Calculated properties

- cesium tetrathioantimonate (Pnma): r²SCAN+rVV10 effective mass of electrons 0.87 m0
- Na₂PrErSe₄ (P2/m): r²SCAN+rVV10 effective mass of electrons 0.52 m0
- Li3TiF8 (Cmcm): r2SCAN effective mass of electrons 11.00 m0
- MgAl2GeN4 (I-42m): r2SCAN effective mass of electrons 0.34 m0
- MgMn₆Nb₄O₁₈ (P3): r²SCAN+U effective mass of electrons 9.30 m0
- Tl₂TeI₂Cl₄ (I4/m): r²SCAN+rVV10 effective mass of electrons 0.82 m0
- CdMn₂Br₆ (P3̄1m): r²SCAN+U+rVV10 effective mass of electrons 0.45 m0
- CsYbBr3 (Pm-3m): r²SCAN+rVV10 effective mass of electrons 0.33 m0
- LaNiI (P-3m1): r²SCAN+rVV10 effective mass of electrons 1.70 m0
- BaSc2Ge3O10 (P21/m): r2SCAN effective mass of electrons 0.58 m0
- Rb₂CeP₂S₇ (C2): r²SCAN+rVV10 effective mass of electrons 22.00 m0
- potassium hexachlorocadmate (R3̄c): r²SCAN+rVV10 effective mass of electrons 0.54 m0
- Ag2BiInS4 (Pmn21): r²SCAN+rVV10 effective mass of electrons 0.48 m0
- Na₂SmTbSe₄ (P2/m): r²SCAN+rVV10 effective mass of electrons 0.52 m0
- tin sesquioxide (C2/m): r²SCAN+rVV10 effective mass of electrons 0.37 m0
- Ca₄Mn₄O₁₁ (P2₁): r²SCAN+U effective mass of electrons 1.20 m0
- Ca₃B₂S₆ (C2/c): r2SCAN effective mass of electrons 1.80 m0
- C₈H₁₃NO₅S (Cmc2₁): r²SCAN+rVV10 effective mass of electrons 5.70 m0
- C₁₆H₂₂N₈O (C2): r²SCAN+rVV10 effective mass of electrons 3.30 m0
- MnW(PO₄)₂ (P2₁/m): r²SCAN+U effective mass of electrons 3.50 m0
- Ba6Gd2W3O18 (R-3m): r2SCAN effective mass of electrons 1.70 m0
- C12H24Cl2CuMn2N4O8 (P-1): r²SCAN+rVV10 effective mass of electrons 28.00 m0
- LiZnAcF₆ (P312): r2SCAN effective mass of electrons 0.52 m0
- Bi₁₂MnO₂₀ (C2): r²SCAN+U effective mass of electrons 12.00 m0
- LiCa2C3H (P4/mbm): r2SCAN effective mass of electrons 1.10 m0
- C₂H₁₄F₄N₂O₂V (P1̄): r²SCAN+U+rVV10 effective mass of electrons 41.00 m0
- Mn₂GaCr₃O₈ (R3̄m): r²SCAN+U effective mass of electrons 1.00 m0
- SrZnF4 (P21/c): r2SCAN effective mass of electrons 0.55 m0
- TlGaUCl₆ (P3̄1c): r²SCAN+U effective mass of electrons 43.00 m0
- Rb₂SiS₄ (C2/m): r²SCAN+rVV10 effective mass of electrons 1.70 m0
- Ho2CuGe4O12 (P-1): r2SCAN effective mass of electrons 8.40 m0
- Na₂CdZrS₄ (P2/m): r2SCAN effective mass of electrons 0.69 m0